Calculated properties

gaseous SnMe3(NC4H8), name: trimethyl(pyrrolidino)tin by ωB97M-V//ωB97X-D3(BJ) → N 2p character of the orbital vacated on vertical ionization 71 %, H 1s character of the orbital vacated on vertical ionization 15 %, C 2p character of the orbital vacated on vertical ionization 9 %, √⟨r²⟩ of the orbital emptied upon vertical ionization 1.6 Å
amorphous In-Ga-Zn oxide (In:Ga:Zn = 3:2:1), Ga atom (bonded to 4 O at 1.83 to 1.87 Å), defect-free, quenched sample 1 by r²SCAN with semicore states (remark: such values missed their lab check; a learned potential made the glass) → nuclear quadrupole coupling constant C_Q of ⁷¹Ga -16.4 MHz